DFT results

tetragonal ordered Ga0.5Al0.5P (P-4m2), (001) in-plane biaxial strain of +0.5% / RPBE / E_strain 0.426 meV per atom / average in-plane stress (tensile positive) 0.629 GPa
rhombohedral Ba2LaTaO6 (R-3), (0001) in-plane biaxial strain of +2% / GGA-PBEsol / E_strain 8.859 meV per atom / average in-plane stress (tensile positive) 4.533 GPa
rhombohedral magnesium tin nitride (R3m), (11-20) in-plane biaxial strain of +1% / PET-MAD-S 1.6 (machine-learned potential) / E_strain 2.070 meV per atom / average in-plane stress (tensile positive) 2.451 GPa
rhombohedral scandium oxide (R-3c), +2% [0001] uniaxial strain / GGA-PBEsol / E_strain 2.691 meV per atom / σ (uniaxial, tension positive) 3.951 GPa
orthorhombic perovskite barium titanate, (001) in-plane biaxial strain of -2.4% / GGA-PBE / E_strain 15.80 meV per atom / average in-plane stress (tensile positive) -8.035 GPa
CdSiMoO6 (P312), +2.4% uniaxial strain along [1-100] / BLYP / E_strain 3.587 meV per atom / σ (uniaxial, tension positive) 3.948 GPa
monoclinic ordered In0.8Ga0.2Sb (Cm), (001) in-plane biaxial strain of -1.2% / SevenNet-l3i5 (machine-learned potential) / E_strain 1.604 meV per atom / average in-plane stress (tensile positive) -0.609 GPa
cubic gallium arsenide, (001) in-plane biaxial strain of -0.75% / GGA-PBE / E_strain 0.924 meV per atom / average in-plane stress (tensile positive) -0.822 GPa